{"compound": "beta-trisilicon tetranitride", "system": "zinc-on-silicon substitution, charge 0, spin 1, about Cs symmetry, nucleus: Si with 4 N at 1.72 to 1.75 Å, 1.75 Å from the atom with the most spin, mean of 2 alike", "method": "hybrid DFT (HSE06)", "remark": "the isotropic part lacks core polarization", "weakest principal silicon-29 hyperfine coupling [MHz]": 14.3, "²⁹Si A-tensor principal component of second-largest magnitude [MHz]": 14.5, "²⁹Si A-tensor eigenvalue of greatest magnitude [MHz]": 14.7}
{"compound": "diamond cubic Si", "space_group": "Fd-3m", "system": "Fe on Si's site, charge 0, spin 2, about Cs symmetry, nucleus: Si with 4 Si at 2.33 to 2.36 Å, 3.9 Å from the atom with the most spin, mean of 2 alike", "method": "hybrid DFT (HSE06)", "remark": "the isotropic part lacks core polarization", "weakest principal silicon-29 hyperfine coupling [MHz]": -3.01, "²⁹Si A-tensor principal component of second-largest magnitude [MHz]": -3.28, "²⁹Si A-tensor eigenvalue of greatest magnitude [MHz]": -6.02}
{"compound": "4H-carborundum", "system": "interstitial nickel atom, 4H polytype, charge +1, spin 1/2, about Cs symmetry, nucleus: Si with 4 C at 1.85 to 1.89 Å, 3.74 Å from the atom with the most spin", "method": "hybrid DFT (HSE06)", "remark": "the isotropic part lacks core polarization", "weakest principal silicon-29 hyperfine coupling [MHz]": 8.09, "²⁹Si A-tensor principal component of second-largest magnitude [MHz]": 8.38, "²⁹Si A-tensor eigenvalue of greatest magnitude [MHz]": 8.87}
{"compound": "α-quartz silicon(IV) oxide", "space_group": "P3_221", "system": "aluminum–fluorine complex (Al_Si–F_i), charge -1, spin 1/2, about C1 symmetry, nucleus: Si with 4 O at 1.63 to 1.70 Å and 1 F at 1.75 Å, 1.7 Å from the atom with the most spin", "method": "hybrid DFT (HSE06)", "remark": "the isotropic part lacks core polarization", "weakest principal silicon-29 hyperfine coupling [MHz]": 26.7, "²⁹Si A-tensor principal component of second-largest magnitude [MHz]": 30.3, "²⁹Si A-tensor eigenvalue of greatest magnitude [MHz]": 30.6}